Computed values

Nb6IrAu in Pm-3, no. 200
functional: DFT (r2SCAN)
modulus of rigidity: 91.8 GPa
E-modulus: 241 GPa
Poisson's ratio (μ): 0.31
crystal density: 11.3 g/cm^3
bulk modulus (K): 214 GPa
universal anisotropy index A^U: 0.64